Q: What does DFT-HSE06 give for K2 Mo3 Na2 O12 V1 in No. 9?
A: The calculated min. direct gap is 1.98 eV.

Q: What does DFT-HSE06 give for Si1 Sn2 in No. 20?
A: The calculated min. direct gap is 1.76 eV and the calculated fundamental gap including spin–orbit effects is 1.24 eV.

Task: estimate the DFT-HSE06 result for Cl6 Cs2 Ni1 Tl1 in No. 123.
Answer: calculated min. direct gap 0.46 eV

Q: What does r2SCAN+rVV10 give for Ge1 S7 Sb2 in No. 113?
A: The calculated min. direct gap is 1.35 eV.

Q: What does DFT-HSE06 give for Cu2 Mg1 S4 Sn1 in No. 121?
A: The calculated min. direct gap is 1.51 eV.
In the lab, Cu2 Mg1 S4 Sn1 (I-42m) shows a band gap of 1.6 eV.

Task: estimate the DFT-r2SCAN result for Mg3 S5 Sr2 in No. 12.
Answer: calculated min. direct gap 2.88 eV

Task: estimate the DFT-HSE06 result for Al1 As3 Ga2 S2 Zn2 in No. 160.
Answer: calculated min. direct gap 1.60 eV and mass density 4.45 g/cc

Q: What does DFT-HSE06 give for Be2 C1 O3 Sc2 in No. 4?
A: The calculated min. direct gap is 0.99 eV.

Q: What does DFT-HSE06 give for Cu1 N3 Zr2 in No. 160?
A: The calculated min. direct gap is 2.70 eV.

Task: estimate the DFT-HSE06 result for LiAl2SiB6O13(OH)3 in Cm.
Answer: calculated min. direct gap 7.73 eV

Task: estimate the DFT-HSE06 result for Cs3 Pb2 Rb1 Sn2 in No. 195.
Answer: calculated min. direct gap 1.17 eV

Q: What does DFT-HSE06 give for Ca2CrMn2P2O2 in I4/mmm?
A: The calculated min. direct gap is 0.89 eV.

Q: What does DFT-HSE06 give for Ba6 Ir1 Ni3 O18 Sc2 in No. 166?
A: The calculated min. direct gap is 1.95 eV, the mass density is 6.66 g/cc and the formation energy ΔE<sub>cp</sub> relative to the most competing phases is -4 meV per atom.

Q: What does DFT-r2SCAN give for MgSi2CN2 in Cc?
A: The calculated min. direct gap is 4.57 eV.

Task: estimate the HSEsol result for Au2 Bi2 Cd1 Cs2 in No. 12.
Answer: calculated min. direct gap 2.05 eV, calculated fundamental gap including spin–orbit effects 1.45 eV, mass density 6.31 g/cc and formation energy ΔE<sub>cp</sub> relative to the most competing phases 59 meV per atom

Task: estimate the DFT-HSE06 result for Cr1 H7 K2 Mn1 in No. 29.
Answer: calculated min. direct gap 2.50 eV